Calculated properties

compound; space group; system; theory; remark; common logarithm of the equilibrium pair formation constant at 100 °C (pairs over the product of unbound solutes, each normalised per host atom, at infinite dilution); common logarithm of the equilibrium pair formation constant at 400 °C (pairs over the product of unbound solutes, each normalised per host atom, at infinite dilution)
cubic Mo; Im-3m; substitutional Al-S pair (both on Mo sites), 108-site supercell; RPBE on rescaled r²SCAN geometries; "not checked against measurements; may not be converged with the k-mesh; only an order of magnitude, with no vibrational entropy"; 0.9; 0.8
Nb; Im-3m; Ta-O pair (Ta on Nb's site and interstitial O), 108-site supercell; RPBE on rescaled r²SCAN geometries; "not checked against measurements; only an order of magnitude, with no vibrational entropy"; 1.0; 0.7
hexagonal Ru; P63/mmc; interstitial B paired with Cu substituting for Ru, 96-site supercell; r2SCAN meta-GGA; "not checked against measurements; only an order of magnitude, with no vibrational entropy"; 4.0; 2.6
cubic Rh; Fm-3m; interstitial H paired with Al substituting for Rh, 108-site supercell; RPBE on rescaled r²SCAN geometries; "not checked against measurements; only an order of magnitude, with no vibrational entropy"; 1.9; 1.7